{"compound": "monoclinic BiGe2SbTe5", "space_group": "Cm", "system": "(010) surface plane, 9.1 Å thin film", "method": "DFT-HSE06", "remark": "doubtful", "E_vac − E_CBM [eV]": 4.47}